When YBiO2I2 (space group P4mm) (+3% biaxial strain in the (001) plane, other dimensions held) is calculated with MACE-MPA-0+D3(BJ) (machine-learned potential), the wavenumber of the lowest-lying optical phonon at the Brillouin zone centre (negative if imaginary) is 25.24 cm^-1.

When HfZrS3Se (space group Pm) (+1% uniaxial strain along [001]) is calculated with rVV10, the wavenumber of the lowest-lying optical phonon at the Brillouin zone centre (negative if imaginary) is 57.59 cm^-1.

When TiGaSb (space group P4/nmm) is calculated with PET-OMat-S (machine-learned potential), the wavenumber of the lowest-lying optical phonon at the Brillouin zone centre (negative if imaginary) is 74.62 cm^-1.

When CdSbP (space group C2) is calculated with r²SCAN, the wavenumber of the lowest-lying optical phonon at the Brillouin zone centre (negative if imaginary) is 49.03 cm^-1.

When HfZrCoNi (space group Amm2) (+2% biaxial strain in the (001) plane) is calculated with PET-OMat-S (machine-learned potential), the wavenumber of the lowest-lying optical phonon at the Brillouin zone centre (negative if imaginary) is 113.3 cm^-1.

We ran PBEsol on Ti3Ga (space group P63/mmc) (on the lattice of Ti3Sn) and found that its wavenumber of the lowest-lying optical phonon at the Brillouin zone centre (negative if imaginary) is 124.2 cm^-1.

When Ba2Cu2CoO2S2 (space group I4/mmm) is calculated with PET-OMat-S (machine-learned potential) (remark: doubtful: it relaxed to a cell whose proportions differ from the given one's by over 8%), the wavenumber of the lowest-lying optical phonon at the Brillouin zone centre (negative if imaginary) is 47.71 cm^-1.

When MoIrGe (space group F-43m) is calculated with HISS+SOC, the wavenumber of the lowest-lying optical phonon at the Brillouin zone centre (negative if imaginary) is 211.2 cm^-1.

We ran PBEsol on CaAuLi (space group Imm2) (at 6 GPa) and found that its wavenumber of the lowest-lying optical phonon at the Brillouin zone centre (negative if imaginary) is 57.42 cm^-1.

We ran MACE-MPA-0 (machine-learned potential) on YLuO2H2 (space group P-4m2) and found that its wavenumber of the lowest-lying optical phonon at the Brillouin zone centre (negative if imaginary) is 81.74 cm^-1.

When Cu2GeSe2Te (space group Imm2) is calculated with r²SCAN, the wavenumber of the lowest-lying optical phonon at the Brillouin zone centre (negative if imaginary) is 53.20 cm^-1.

When SrPbCdO2ICl (space group Cm) is calculated with HSE06, the wavenumber of the lowest-lying optical phonon at the Brillouin zone centre (negative if imaginary) is 49.88 cm^-1.